DFT results

G0W0 from r2SCAN, with spin-orbit coupling where it matters, at 300 K run on orthorhombic Bi2Se3 (space group Pnma, no. 62), start: r²SCAN, carriers: electrons finished: electron DOS effective mass (G0W0) = 0.82 m₀
DFT-HSE06 run on monoclinic ZrNa2S3 (space group C2/m, no. 12) finished: heat of formation = -1.63 eV per atom
DFT-r2SCAN run on monoclinic RuZnCu2O4 (space group C2/c, no. 15) finished: density = 6.47 g/cc, atomization energy per atom = 4.36 eV per atom, Fermi-level density of states = 0.049 per eV per atom
r2SCAN+rVV10 run on cubic Hg4BiTlS4 (space group F-43m, no. 216) finished: calculated bandgap energy = 0.00 eV
DFT-r2SCAN run on monoclinic TaSi (space group C2/m, no. 12) finished: magnetic moment = 0.00 μB/atom
r2SCAN+rVV10 run on monoclinic YO2H2Cl (space group P21/m, no. 11) finished: shear modulus = 29 GPa, Young's modulus = 75 GPa
DFT-r2SCAN run on orthorhombic GeS finished: bulk modulus = 23 GPa [measured: bulk modulus 40.7 GPa (alpha-SnS type)]
AFQMC on the volume (against r2SCAN) run on rhombohedral KCN (space group R3m, no. 160) finished: auxiliary-field quantum Monte Carlo correction to the volume = -2.8 %
G0W0 from r2SCAN run on α-Fe2O3, start: r²SCAN finished: QP gap Eg from r2SCAN-based G0W0 = 2.35 eV, smallest direct QP gap between same-spin bands from single-shot GW on r2SCAN = 2.36 eV, spin splitting of the conduction band edge (r2SCAN+G0W0) = 0.00 eV, quasiparticle spin splitting of the VB edge in r²SCAN-based G_0W_0 = 0.00 eV [measured: band gap 2.3 eV (hematite, 298 K, n-type)]
DFT-r2SCAN run on orthorhombic Co2MnO6H (space group Pmn21, no. 31) finished: density = 5.59 g/cc, signed distance to the hull of all other phases (positive above) = 47 meV/atom, atomization energy per atom = 4.60 eV per atom
G0W0 from HSE06 with spin-orbit coupling run on tetragonal Sn2CdBeAs4 (space group I-42m, no. 121) finished: E_inv (G0W0, negative for inverted bands) = 0.80 eV, G0W0 class margin = 0.80 eV
DFT-r2SCAN run on BaLa3As3S (space group P63/mmc) finished: heat of formation = -1.70 eV per atom
DFT-r2SCAN run on hexagonal VPO5 (space group P63/m, no. 176) finished: heat of formation = -2.07 eV per atom [measured: VPO5 (phase not stated): formation enthalpy -1658.5 kJ/mol (298 K)]
DFT-r2SCAN run on VCo4Be20Al5 (space group I-4) finished: magnetic moment = 0.13 μB/atom
r2SCAN+U run on orthorhombic ScNi2ErO5 (space group Pbam, no. 55) (remark: 4f moments left out; the magnetic order is undecided) finished: largest atomic magnetic moment = 1.69 μ_B, magnetisation μ0M = 0.24 T, energy by which FM order is favored over the best competing order = -2 meV per magnetic atom
DFT-r2SCAN run on CuAlSn2 (space group P-1) finished: density = 5.58 g/cc, signed distance to the hull of all other phases (positive above) = 71 meV/atom, atomization energy per atom = 3.55 eV per atom, Fermi-level density of states = 0.17 per eV per atom
r2SCAN+rVV10 run on tetragonal PbTlOF (space group P4/nmm, no. 129) finished: density = 8.98 g/cc, signed distance to the hull of all other phases (positive above) = 12 meV/atom, atomization energy per atom = 3.87 eV per atom
DFT-r2SCAN run on tetragonal ZrPbF8 (space group I-4m2, no. 119) finished: weight fraction released as F2 in the first step = 4.2 %
DFT-r2SCAN run on hexagonal Ba6Si (space group P-62m, no. 189) finished: heat of formation = -0.08 eV per atom
DFT-r2SCAN run on MoAgAsS (space group P63mc), (10-16) surface (remark: may be polar) finished: E_surf = 1.11 J/m2
DFT-r2SCAN run on Ba2Sc2Te5 (space group C2/m) finished: heat of formation = -1.68 eV per atom
DFT-r2SCAN run on orthorhombic Fe2Mn (space group Cmcm, no. 63), (041) facet finished: E_surf = 2.15 J/m2
r2SCAN+rVV10 run on rhombohedral Fe3Sb2 (space group R-3m, no. 166) finished: density = 8.13 g/cc, signed distance to the hull of all other phases (positive above) = 60 meV/atom, atomization energy per atom = 4.01 eV per atom, Fermi-level density of states = 0.20 per eV per atom
DFT-r2SCAN run on In2AlO4 (space group P-3m1) finished: magnetic moment = 0.00 μB/atom